First-principles data

Calculations on a Zn atom (bonded to 4 O at 1.91 to 2.05 Å) in amorphous indium zinc oxide with an atomic In:Zn ratio of 5:1 (quenched sample no. 6, free of defects) with r2SCAN (remark: such values missed their lab check; a learned potential made the glass) yield a ⁶⁷Zn quadrupole coupling constant (C_Q) of 23.7 MHz and an electric-field-gradient (EFG) asymmetry η of 0.82.

With binary-encounter-Bethe (BEB) theory on G0W0 levels//ωB97X-D3(BJ), we obtain for gaseous Mn(OH)(CO)3 (name: tricarbonyl(hydroxo)manganese) (remark: not checked against measurements) a total electron-impact ionization cross section at 10 eV of 0.229 Å², a total electron-impact ionization cross section at 12 eV of 0.649 Å², a total electron-impact ionization cross section at 15 eV of 1.54 Å², a total electron-impact ionization cross section at 20 eV of 4.03 Å², a total electron-impact ionization cross section at 30 eV of 8.52 Å² and a total electron-impact ionization cross section at 50 eV of 12.9 Å².

Calculations on the aqueous cleavage of the Ge-Si bond of GeH(SiH3)2-SiH3 (a cluster model of SiGe) by OH⁻ with N(CH3)4⁺ (3 further explicit waters, etchant at 1 mol/L, its parts already together, an alternative to the lowest path found, associative path) with ωB97M-V/SMD//B3LYP-D4 (remark: this method missed its lab check; the vibrations don't confirm a saddle; ωB97M-V's barriers for Ge and SiGe are far above those from measured etch rates) yield a ΔG‡ at 25 °C (maximum rise in G from the reactants or any prior minimum) of 119.3 kJ mol⁻¹.

With HISS, we obtain for an interface-adjacent H interstitial in the Al2SiO5/GaN(0001) heterostructure (3.9 Å into the GaN from interface 1, the Ga face, (0001), of GaN against Al2SiO5, bonded to 1 N at charge +1, bonded to 3 Ga at charge -1, Fermi level at the VBM of GaN, against H2 molecules) (remark: one site in one model; its depth differs with its charge; not checked against measurements) a defect formation energy in charge state -1 of 5.49 eV.

Calculations on the transition state of the gas-phase protolysis PtF6 + CH3CH2OH → Pt(CH3CH2O)F5 + HF (triplet path, step 2 of 2) with ωB97X-D3(BJ) yield a H–F distance (bond formed in the reaction) of 0.95 Å and a Mayer bond order of the H–F bond formed in the reaction of 0.89.

Calculations on an O vacancy with added 2 H near the interface of SiO2 on the polar faces of 4H-SiC (0.7 Å into the amorphous SiO2 from interface 2, the C face, (000-1), of 4H-SiC against SiO2) with HISS (remark: one site in one model; not checked against measurements) yield an energy of the passivation reaction with atoms taken from or returned to H2 molecules, for a Fermi level in the middle of the 4H-SiC band gap (negative when exothermic) of -2.16 eV.

With HSE06 on r2SCAN geometries, we obtain for an O atom (bonded to 4 In; 3.23 Å from the defect) at interstitial H (charge -1; as a hydroxyl; nearest metals In at 2.3 Å, In at 2.4 Å, In at 2.7 Å, In at 2.9 Å and In at 2.9 Å) in amorphous indium gallium oxide with an atomic In:Ga ratio of 3:1 (remark: such values missed their lab check; a learned potential made the glass; metals trap two of the electrons, and in HSE06 such forms are almost never as stable as charge +1) a NQCC C_Q for ¹⁷O of -2.20 MHz.

Calculations on the gas-phase ligand exchange TaH(CH3)3Cl + AlH3 → TaH2(CH3)3 + AlH2Cl with collision-limit rate theory on CCSD(T)//ωB97X-D3(BJ) (remark: not checked against measurements; no saddle was found, and the real rate may be far lower; the pair may be trapped as a complex) yield an upper bound on log10 k_HPL at 100 °C (k in cm³/molecule/s) of -10.8, an upper bound on log10 k_HPL at 200 °C (k in cm³/molecule/s) of -10.2, an upper bound on log10 k_HPL at 300 °C (k in cm³/molecule/s) of -9.8 and an upper bound on log10 k_HPL at 400 °C (k in cm³/molecule/s) of -9.6.

With r2SCAN+rVV10, we obtain for the removal of one surface atom as H2O(g) on rearranged clean β-Ga2O3(010) + 10.2 adsorbed HCl per nm² (in-plane supercell area: 1.37 nm2) (remark: not checked against measurements; a rebuilt layer, which a real surface needn't reach; an upper bound) a removal energy at the easiest site found, with any ligands taken from the surface of 1.62 eV.

With rev-vdW-DF2, we obtain for the band of the symmetric Si-H stretch of SiH3 bonded to Si (2 modes per cell) at the reacting site after the step Si2H6(g) → SiH3* + SiH3* (at the two atoms of one dimer (bare Si and bare Si)) on 2×1-reconstructed (001) face of Si0.75Ge0.25 otherwise covered with hydrogen (slab model with a cell area of 2.4 nm²) (remark: the product may have lower forms) a mean length of the bonds involved in the stretch of 1.498 Å.

Calculations on layer of F adatoms on the (110) surface of RuAl with mixed Al-Ru termination (periodic surface cell of 1.01 square nanometres) with rev-vdW-DF2 (remark: not checked against measurements) yield an E_form per adsorbate (mean, 1.0 nm⁻², F2(g) reference) of -3.59 eV, an E_form per adsorbate (mean, 3.9 nm⁻², F2(g) reference) of -3.62 eV, an E_form per adsorbate (mean, 5.9 nm⁻², F2(g) reference) of -3.64 eV, an E_form per adsorbate (mean, 7.9 nm⁻², F2(g) reference) of -3.60 eV and an E_form per adsorbate (mean, 9.9 nm⁻², F2(g) reference) of -3.58 eV.

Calculations on interstitial H in the Mo(111) subsurface (least strongly bound atom of the H adlayer (15.5 nm⁻², 8 per cell), lowest-energy site at a depth of 2.15 to 4.3 Å, other adatoms remaining on the surface) with r2SCAN+rVV10 on rescaled rev-vdW-DF2 geometries (remark: the same calculation in rev-vdW-DF2 missed its lab check on pure metals) yield an energy referenced to hydrogen adsorbed on the surface of 0.84 eV.

With r2SCAN+rVV10, we obtain for a free-standing (001) film of 6 cation layers cut from monoclinic (P21/c) ZrO2 (2×1 cell, bare, doped with 2 Gd for Zr and 1 O vacancy per 54 Å² cell, dopants in the second cation layer) (remark: not checked against measurements; includes a lasting rearrangement of the host; the k-mesh can miss a band edge; 4f levels left out) an ionisation potential of the dopant-side surface of 7.56 eV, an energy from the valence band maximum to the vacuum level at the far face of 8.11 eV, an EA (surface nearest the dopants) of 3.35 eV, a depth of the conduction band minimum below the vacuum level of the far face of 3.90 eV and a computed band gap (counting any surface states) of 4.22 eV.

Calculations on ZrSi2 (zirconium disilicide) [Cmcm, no. 63] (C49, cell axes chosen so that c < a < b) with r2SCAN yield a Bader charge of Si on the site with 2 Si and 6 Zr neighbors of -0.85 e, a net Bader charge of Zr on the site with 10 Si nearest neighbors of 1.40 e and a Bader charge of Si on the site with 4 Si and 4 Zr neighbors of -0.55 e.

With r2SCAN, we obtain for an extra Sb atom in amorphous MoN (relaxed from the largest voids, mean over sites) (remark: this method missed its lab check; a learned potential made the glass; some hops end in hardly any well; an estimate, as the glass settled further at some sites; single hops understate the barrier to diffusion) a dissolution energy at the saddle point of the lowest-barrier hop, relative to bulk Sb of 4.29 eV.

Calculations on Ga on Hf's site near the interface of amorphous HfO2 on amorphous InGa3Zn2O8 (1.9 Å into the amorphous HfO2 from interface 1, at a site bonded to 6 O, Fermi level at the VBM of amorphous InGa3Zn2O8, against α-Ga and hcp Hf) with r2SCAN (remark: one site in one model; not checked against measurements) yield a defect formation energy in charge state 0 of 6.88 eV and a defect formation energy in charge state -1 of 7.69 eV.